Computed values

r2SCAN on HSE06 geometries predicts that the (Zn_Ga + Zn_Ga) complex in InGaZnO4 (P2/m) (Ga and Zn ordered in rows, charge 0, spin 1, about C2h symmetry, nucleus: Zn with 4 O at 1.93 to 2.01 Å, part of the defect, 2.01 Å from the atom with the most spin, mean of 2 alike) (remark: the sign means little, as η is near 1) has an eQV_zz/h (⁶⁷Zn) of 13.7 MHz.
DD-PBE0 on HSE06 geometries predicts that the (V_Zn + H_i) complex in ZnO (charge 0, spin 1/2, about C1 symmetry, nucleus: Zn with 4 O at 1.93 to 2.01 Å, 2.01 Å from the atom with the most spin) has an eQV_zz/h (⁶⁷Zn) of 17.4 MHz and an integrated spin magnetization in the atom's Voronoi volume of 0.009 electrons.